{"compound": "Sr-Pt-Cd compound SrPt2Cd4", "space_group": "P42/mnm, no. 136", "method": "PBEsol", "density of states within about 0.4 eV of the Fermi level [states/eV per atom]": 0.364}
{"compound": "La-Rh-Ga compound LaRhGa5", "space_group": "P4/mmm, no. 123", "system": "B_i[0], periodic cell with 28 atoms", "method": "PBEsol", "density of states within about 0.4 eV of the Fermi level [states/eV per atom]": 0.371}
{"compound": "Sc2IrNi3", "space_group": "R-3m", "system": "Lu substituting for Sc, 1 in 8", "method": "PBEsol", "density of states within about 0.4 eV of the Fermi level [states/eV per atom]": 0.883}
{"compound": "NbW3MoC5", "space_group": "P3m1", "method": "optB86b-vdW", "density of states within about 0.4 eV of the Fermi level [states/eV per atom]": 0.311}
{"compound": "Ti2TaW2N5 (titanium tantalum tungsten nitride)", "space_group": "P3m1, no. 156", "system": "S_N (next to 3 Ta and 3 Ti), 1 of 20 replaced", "method": "SG4", "density of states within about 0.4 eV of the Fermi level [states/eV per atom]": 0.420}
{"compound": "Co3Si (cobalt silicide)", "space_group": "I4/mcm, no. 140", "method": "r²SCAN", "density of states within about 0.4 eV of the Fermi level [states/eV per atom]": 0.974, "spin polarisation near the Fermi level [%]": -64.83, "largest spin moment on one atom [μB]": 1.318}
{"compound": "Ca3PdIn3Ge2 (calcium palladium indium germanide)", "space_group": "P31m, no. 157", "system": "V_In[0], periodic cell with 27 atoms", "method": "SOGGA", "density of states within about 0.4 eV of the Fermi level [states/eV per atom]": 0.431}
{"compound": "TaReS4 (tantalum rhenium sulfide)", "space_group": "P-1, no. 2", "method": "r²SCAN", "density of states within about 0.4 eV of the Fermi level [states/eV per atom]": 0.285}
{"compound": "MoNiB2 (molybdenum nickel boride)", "space_group": "Pnma, no. 62", "method": "HSE06", "density of states within about 0.4 eV of the Fermi level [states/eV per atom]": 0.191}
{"compound": "La-Ir-Al compound LaIrAl", "space_group": "Pnma, no. 62", "system": "Al_La[0], periodic cell with 24 atoms", "method": "r²SCAN+SOC", "density of states within about 0.4 eV of the Fermi level [states/eV per atom]": 0.535}
{"compound": "WP2 (tungsten phosphide)", "space_group": "Cmc21, no. 36", "system": "Sc_W, 1 of 12 replaced", "method": "HSEsol", "density of states within about 0.4 eV of the Fermi level [states/eV per atom]": 0.153}
{"compound": "B7N5P2", "space_group": "R3m, no. 160", "system": "Te_P (site 1 of 2), Te doping level: 25%", "method": "GFN1-xTB (tight binding)", "density of states within about 0.4 eV of the Fermi level [states/eV per atom]": 0.044}
{"compound": "Zr-Mn-Al-Sn compound ZrMn6AlSn5", "space_group": "P-6m2, no. 187", "method": "AM05", "remark": "doubtful: the average over energy may be far from the value at the Fermi level itself, and can even change the other way", "density of states within about 0.4 eV of the Fermi level [states/eV per atom]": 0.648, "spin polarisation near the Fermi level [%]": 7.42}
{"compound": "TaSe2 (tantalum selenide)", "space_group": "P-6m2, no. 187", "system": "Sb_Se (site 3 of 4), 1 of 24 replaced", "method": "vdW-DF3-opt2", "density of states within about 0.4 eV of the Fermi level [states/eV per atom]": 0.699}
{"compound": "La2RhNi3Si4 (lanthanum rhodium nickel silicide)", "space_group": "P-4m2, no. 115", "system": "O_i[0], periodic cell with 30 atoms", "method": "GAM", "density of states within about 0.4 eV of the Fermi level [states/eV per atom]": 0.576}
{"compound": "Ca-Ag-Al compound Ca3Ag4Al7", "space_group": "P-1, no. 2", "method": "LDA", "density of states within about 0.4 eV of the Fermi level [states/eV per atom]": 0.388}